{"formula": "La2Rh2Au", "sg": "Cmmm", "case": "(110) surface, 7.6 Å film", "xc": "HISS", "work function φ [eV]": 2.60}
{"formula": "Sc7Rh2Se2", "case": "(010) film, with a thickness of about 14 Å, orientation given in the ordered crystal's own axes", "xc": "hybrid DFT (HSE06)", "remark": "doubtful: this k-mesh is coarse for a metal", "work function φ [eV]": 3.60}
{"formula": "Mo2ReSe6", "sg": "Cm", "case": "sheet, 2L", "xc": "MS-B86bl", "work function φ [eV]": 3.88}
{"formula": "(101)-oriented Hf2Cu2Ga surface", "sg": "P4/mbm", "case": "slab thickness = 13.2 Å", "xc": "HISS", "work function φ [eV]": 3.63}
{"formula": "(11-20)-oriented Hf3NbN4 surface", "sg": "R-3m", "case": "slab thickness = 4.7 Å", "xc": "DFT (r2SCAN)", "work function φ [eV]": 3.65}
{"formula": "(110)-oriented TiVO4 surface", "sg": "Pmma", "case": "slab thickness = 6.6 Å", "xc": "DFT (r2SCAN)", "work function φ [eV]": 5.36}
{"formula": "(10-10)-oriented ZrAuIn surface", "sg": "P-62m", "case": "slab thickness = 18.7 Å", "xc": "DFT (PBEsol)", "work function φ [eV]": 4.06}
{"formula": "V3AsN", "sg": "Cmcm", "case": "(110) surface, 8.8 Å film", "xc": "DFT (r2SCAN)", "work function φ [eV]": 3.93}